r2SCAN on HSE06 geometries predicts that Ir on Si's site in 4H-SiC in P63mc (4H polytype, charge 0, spin 1/2, on the hexagonal site of Si, about Cs symmetry, nucleus: C with 3 Si at 1.84 to 1.86 Å and 1 Ir at 2.05 Å, 2.05 Å from the atom with the most spin) has a Voronoi spin population of the atom of 0.141 electrons.

PBEsol on HSE06 geometries predicts that the Mg_In-Ti_In complex in bixbyite indium oxide in #206 (charge +1, spin 1/2, on the In site with 6 O at a mean 2.18 Å and the In site with 6 O at a mean 2.19 Å, about C1 symmetry, nucleus: Ti with 6 O at 1.93 to 2.06 Å, part of the defect, 1.93 Å from the atom with the most spin) (remark: a lower, rearranged state exists) has a Voronoi spin population of the atom of -0.038 electrons.